First-principles data

Formula & Case & Functional & Remark & ΔE$_{seg}$ of the lowest-energy segregation site vs. the most stable bulk Mo site (negative = favourable) [eV] \\
\hline
F at the Σ3(110) twist GB in bcc Mo & 1.19 solute atoms per nm² & RPBE & the same calculation in r2SCAN missed its lab check & -0.53 \\